Simulation summary

Crystal	Symmetry	Method	Result
BiOF	Pnma, orthorhombic	r2SCAN	occupation n_6s per Bi atom 1.8; Bi 6s-band center vs. VBM (occupied states) -7.79 eV; occupation n_6p per Bi atom 1.2; Bi 6p-band center vs. VBM (occupied states) -3.34 eV; occupation n_2p per O atom 5.0; O 2p-band center vs. VBM (occupied states) -1.93 eV
FeIr3	C2/m, monoclinic	r2SCAN	average atomic basin volume of iron from Bader analysis 9.5 Å3; average atomic basin volume of iridium from Bader analysis 15.2 Å3